Computed values

crystal & case & method & remark & result \\
\hline
Au2/Co(0001) & minimum-energy configuration found, non-reacted with the surface & RPBE & the same calculation in r2SCAN+rVV10 missed its lab check & E_b/n relative to isolated adatoms (positive = attractive) 0.00 eV; energy required to detach a single atom from the cluster onto the bare surface as an isolated adatom -0.01 eV; formation energy per atom relative to the bulk metal -0.13 eV; E_b/n relative to isolated gas-phase atoms (positive = bound) 2.59 eV \\
4-atom platinum nucleus on the graphene surface & minimum-energy configuration found, non-reacted with the surface & DFT (PBEsol) & the same calculation in r2SCAN+rVV10 missed its lab check & E_b/n relative to isolated adatoms (positive = attractive) 1.53 eV; energy required to detach a single atom from the cluster onto the bare surface as an isolated adatom 2.08 eV; formation energy per atom relative to the bulk metal 2.77 eV; fragmentation energy into adsorbed clusters of 2 and 2 atoms 3.52 eV \\
Sb3/H-Si(111), with one H on every top Si atom & minimum-energy configuration found, non-reacted with the surface & r2SCAN+rVV10 & this method missed its lab check; rests on an intact structure that is metastable against reacting with the surface & E_b/n relative to isolated adatoms (positive = attractive) 1.71 eV; energy required to detach a single atom from the cluster onto the bare surface as an isolated adatom 2.38 eV; E_b/n relative to isolated gas-phase atoms (positive = bound) 1.86 eV \\
clean TiN(100) surface with an adsorbed Sb_3 cluster & minimum-energy configuration found, non-reacted with the surface & RPBE & the same calculation in r2SCAN+rVV10 missed its lab check; a cluster changed between flat and heaped in this method & E_b/n relative to isolated adatoms (positive = attractive) 0.36 eV; energy required to detach a single atom from the cluster onto the bare surface as an isolated adatom 0.95 eV; E_b/n relative to isolated gas-phase atoms (positive = bound) 2.21 eV \\
Bi5/Ta(110) & minimum-energy configuration found, non-reacted with the surface & DFT (PBEsol) & the same calculation in r2SCAN+rVV10 missed its lab check; a larger cell may hold a lower, longer shape & E_b/n relative to isolated adatoms (positive = attractive) 0.07 eV; energy required to detach a single atom from the cluster onto the bare surface as an isolated adatom -0.01 eV; E_b/n relative to isolated gas-phase atoms (positive = bound) 4.48 eV; fragmentation energy into adsorbed clusters of 3 and 2 atoms -0.03 eV \\
Nb6/W(110) & minimum-energy configuration found, non-reacted with the surface & r2SCAN+rVV10 & this method missed its lab check & E_b/n relative to isolated adatoms (positive = attractive) 0.49 eV; energy required to detach a single atom from the cluster onto the bare surface as an isolated adatom 0.86 eV; formation energy per atom relative to the bulk metal -0.06 eV; E_b/n relative to isolated gas-phase atoms (positive = bound) 6.82 eV; fragmentation energy into adsorbed clusters of 4 and 2 atoms 0.90 eV; fragmentation energy into adsorbed clusters of 3 and 3 atoms 0.88 eV \\
cluster of 3 W atoms on the clean (100) surface of distorted cubic TaN & minimum-energy configuration found, non-reacted with the surface & DFT (PBEsol) & the same calculation in r2SCAN+rVV10 missed its lab check; rests on an intact structure that is metastable against reacting with the surface; a soft, vacancy-free slab, unlike the real crystal & E_b/n relative to isolated adatoms (positive = attractive) 1.41 eV; energy required to detach a single atom from the cluster onto the bare surface as an isolated adatom 2.08 eV; formation energy per atom relative to the bulk metal 2.66 eV; E_b/n relative to isolated gas-phase atoms (positive = bound) 6.48 eV \\
adsorbed rhenium cluster of 2 atoms on clean α-Al2O3(0001) & minimum-energy configuration found, non-reacted with the surface & DFT (PBEsol) & the same calculation in r2SCAN+rVV10 missed its lab check; the flat form isn't level & E_b/n relative to isolated adatoms (positive = attractive) 2.72 eV; energy required to detach a single atom from the cluster onto the bare surface as an isolated adatom 5.43 eV; formation energy per atom relative to the bulk metal 4.59 eV; E_b/n relative to isolated gas-phase atoms (positive = bound) 4.20 eV \\
Cu2/Ru(0001) & minimum-energy configuration found, non-reacted with the surface & r2SCAN+rVV10 & this method missed its lab check; the program warned about an electronic state & E_b/n relative to isolated adatoms (positive = attractive) 0.10 eV; energy required to detach a single atom from the cluster onto the bare surface as an isolated adatom 0.21 eV \\
clean NiAl(110) surface with an adsorbed Al_2 cluster & minimum-energy configuration found, non-reacted with the surface & RPBE & the same calculation in r2SCAN+rVV10 missed its lab check & E_b/n relative to isolated adatoms (positive = attractive) 0.18 eV; energy required to detach a single atom from the cluster onto the bare surface as an isolated adatom 0.36 eV; formation energy per atom relative to the bulk metal 0.19 eV; E_b/n relative to isolated gas-phase atoms (positive = bound) 2.96 eV \\
Al6/Mo(110) & minimum-energy configuration found, non-reacted with the surface & r2SCAN+rVV10 & this method missed its lab check & E_b/n relative to isolated adatoms (positive = attractive) 0.34 eV; energy required to detach a single atom from the cluster onto the bare surface as an isolated adatom 0.44 eV; formation energy per atom relative to the bulk metal -0.81 eV; E_b/n relative to isolated gas-phase atoms (positive = bound) 4.55 eV; fragmentation energy into adsorbed clusters of 4 and 2 atoms 0.41 eV; fragmentation energy into adsorbed clusters of 3 and 3 atoms 0.59 eV \\
Al3/Pt(111) & minimum-energy configuration found, non-reacted with the surface & r2SCAN+rVV10 & this method missed its lab check; the program warned about an electronic state & E_b/n relative to isolated adatoms (positive = attractive) -0.09 eV; energy required to detach a single atom from the cluster onto the bare surface as an isolated adatom -0.15 eV; formation energy per atom relative to the bulk metal -1.45 eV; E_b/n relative to isolated gas-phase atoms (positive = bound) 5.19 eV \\
a 4-atom Ir cluster on bare AlN(10-10) & lowest form found, unreacted with the surface & r2SCAN+rVV10 & this method missed its lab check; a larger cell may hold a lower, longer shape; the flat form isn't level & E_b/n relative to isolated adatoms (positive = attractive) 1.54 eV; energy required to detach a single atom from the cluster onto the bare surface as an isolated adatom 1.88 eV; formation energy per atom relative to the bulk metal 2.20 eV; E_b/n relative to isolated gas-phase atoms (positive = bound) 5.38 eV; fragmentation energy into adsorbed clusters of 2 and 2 atoms 2.08 eV \\
a 5-atom Rh cluster on α-cristobalite SiO2(101) with 4.9 F per nm² & lowest form found, unreacted with the surface & DFT (PBEsol) & the same calculation in r2SCAN+rVV10 missed its lab check; an atom lies within the surface; rests on an intact structure that is metastable against reacting with the surface & E_b/n relative to isolated adatoms (positive = attractive) 2.23 eV; energy required to detach a single atom from the cluster onto the bare surface as an isolated adatom 3.21 eV \\
Ir_2 cluster on monolayer WS2 & minimum-energy configuration found, non-reacted with the surface & rev-vdW-DF2 & the same calculation in r2SCAN+rVV10 missed its lab check; rests on an intact structure that is metastable against reacting with the surface; the flat form isn't level & E_b/n relative to isolated adatoms (positive = attractive) 0.44 eV; energy required to detach a single atom from the cluster onto the bare surface as an isolated adatom 0.88 eV; formation energy per atom relative to the bulk metal 4.18 eV; E_b/n relative to isolated gas-phase atoms (positive = bound) 3.52 eV \\
Sn2/Cu(111) & minimum-energy configuration found, non-reacted with the surface & r2SCAN+rVV10 & this method missed its lab check & E_b/n relative to isolated adatoms (positive = attractive) 0.18 eV; energy required to detach a single atom from the cluster onto the bare surface as an isolated adatom 0.35 eV; E_b/n relative to isolated gas-phase atoms (positive = bound) 3.79 eV \\